{"compound": "Ru", "space_group": "Fm-3m", "system": "As on Ru's site at the coherent twin boundary on (111)", "method": "r2SCAN", "Bader charge of As (on the site nearest the fault plane) [e]": -0.17, "distance from As to its nearest atom (on the site nearest the fault plane) [Å]": 2.687, "Bader charge of As (far from the fault) [e]": -0.20, "distance from As to its nearest atom (far from the fault) [Å]": 2.726, "relaxation volume (far from the fault) [Å³]": 1.8}
{"compound": "sapphire (aluminium oxide)", "system": "arsenic on the aluminum site, charge 0, atom: As with 6 O at 2.03 to 2.14 Å, part of the defect", "method": "r2SCAN", "Bader charge of As (ground state) [e]": 1.75}
{"compound": "gallium monoarsenide", "system": "phosphorus on the gallium site, charge 0, atom: As with 1 P at 2.35 Å and 3 Ga at 2.48 to 2.50 Å, 2.4 Å from the defect", "method": "r2SCAN", "remark": "metastable, as the same atoms form a lower defect", "Bader charge of As (ground state) [e]": -0.41, "change in the Bader charge of As (from the perfect crystal) [e]": 0.26}
{"compound": "AlP", "space_group": "F-43m", "system": "As on Al's site at the intrinsic stacking fault on (111), charge 0", "method": "r2SCAN (VASP)", "Bader charge of As (on the site nearest the fault plane) [e]": 0.4, "shortest As-P distance (on the site nearest the fault plane) [Å]": 2.498, "displacement of As off its site (on the site nearest the fault plane) [Å]": 0.02, "Bader charge of As (far from the fault) [e]": 0.4, "shortest As-P distance (far from the fault) [Å]": 2.503, "displacement of As off its site (far from the fault) [Å]": 0.01}